CHGNet 0.3.0 (machine-learned potential) predicts that orthorhombic GeSi5 (Imm2, No. 44) has a lowest zone-centre optic mode frequency (negative when imaginary) of 100.8 cm⁻¹.
PBE+D3(BJ) gives trigonal WNbS3Te (P3m1, No. 156) a lowest zone-centre optic mode frequency (negative when imaginary) of 28.70 cm⁻¹.
MACE-MPA-0 (machine-learned potential) predicts that monoclinic MnZnAl4Te8 (C2, No. 5) has a lowest zone-centre optic mode frequency (negative when imaginary) of 43.06 cm⁻¹.
DFT-LDA gives hexagonal ZrMoS4 (P-6m2, No. 187) a lowest zone-centre optic mode frequency (negative when imaginary) of 26.02 cm⁻¹.
GGA-PBEsol gives KGeI3 (Pm-3m) a lowest zone-centre optic mode frequency (negative when imaginary) of -26.81 cm⁻¹.
GFN1-xTB (tight binding) gives tetragonal InGaPAs (P-4m2, No. 115) (-3.6% biaxial strain in the (110) plane) a lowest zone-centre optic mode frequency (negative when imaginary) of 26.11 cm⁻¹.
r²SCAN gives tetragonal Sc3GaN4 (P4/mmm, No. 123) a lowest zone-centre optic mode frequency (negative when imaginary) of -76.14 cm⁻¹.
rev-vdW-DF2 predicts that tetragonal SnGeO2 (P4/nmm, No. 129) (+1.5% biaxial strain in the (001) plane) has a lowest zone-centre optic mode frequency (negative when imaginary) of -73.73 cm⁻¹.
PET-OMat-S (machine-learned potential) predicts that ScBi2FeO6 (R3) (-1.5% uniaxial strain along [0001]) (remark: not the ground state) has a lowest zone-centre optic mode frequency (negative when imaginary) of 82.45 cm⁻¹.
revPBE predicts that SnO2 (P42/nmc) has a lowest zone-centre optic mode frequency (negative when imaginary) of 63.54 cm⁻¹.
GGA-PBE gives rhombohedral SrTiO3 (R3m, No. 160) a lowest zone-centre optic mode frequency (negative when imaginary) of 107.4 cm⁻¹.
r²SCAN predicts that tetragonal Ta3Mo3N4 (P4mm, No. 99) (+1% uniaxial strain along [110], other dimensions held) has a lowest zone-centre optic mode frequency (negative when imaginary) of 68.23 cm⁻¹.
SevenNet-l3i5 (machine-learned potential) gives cubic Pb2TiMoO6 (Fm-3m, No. 225) a lowest zone-centre optic mode frequency (negative when imaginary) of -125.5 cm⁻¹.
r²SCAN predicts that Hf2SnGeO8 (Immm) (at 10 GPa) has a lowest zone-centre optic mode frequency (negative when imaginary) of 18.43 cm⁻¹.
GGA-PBE predicts that tetragonal PbTiO3 (P4mm, No. 99) has a lowest zone-centre optic mode frequency (negative when imaginary) of 94.91 cm⁻¹ and a ⟨ε∞⟩ of 6.149. In experiments on it, the electronic permittivity is 7 (300 K).
WC gives trigonal CsLi3S2 (P-3m1, No. 164) a lowest zone-centre optic mode frequency (negative when imaginary) of -89.54 cm⁻¹.
PET-OMat-S (machine-learned potential) gives a sheet of HfTe2I2 a lowest zone-centre optic mode frequency (negative when imaginary) of 40.36 cm⁻¹.
optB88-vdW predicts that trigonal Cd2STe (P3m1, No. 156) has a lowest zone-centre optic mode frequency (negative when imaginary) of 29.56 cm⁻¹.
SevenNet-l3i5 (machine-learned potential) gives rhombohedral Mn2Ni4AuSi (R-3m, No. 166) a lowest zone-centre optic mode frequency (negative when imaginary) of 68.29 cm⁻¹.
GGA-PBEsol predicts that rhombohedral Co4GeSi3 (R3, No. 146) has a lowest zone-centre optic mode frequency (negative when imaginary) of 184.8 cm⁻¹.
PBE+D3(BJ) predicts that trigonal ZrTiS2Se2 (P3m1, No. 156) (-1% biaxial strain in the (0001) plane) has a lowest zone-centre optic mode frequency (negative when imaginary) of 36.72 cm⁻¹.
rev-vdW-DF2 predicts that TaAg (P4/nmm) has a lowest zone-centre optic mode frequency (negative when imaginary) of 111.4 cm⁻¹.
SevenNet-0 (machine-learned potential) predicts that cubic perovskite CsCdF3 (Pm-3m, No. 221) (+2% biaxial strain in the (001) plane) has a lowest zone-centre optic mode frequency (negative when imaginary) of 65.49 cm⁻¹.
SevenNet-0 (machine-learned potential) predicts that tetragonal ZrGeO4 (P4/nbm, No. 125) has a lowest zone-centre optic mode frequency (negative when imaginary) of 129.8 cm⁻¹.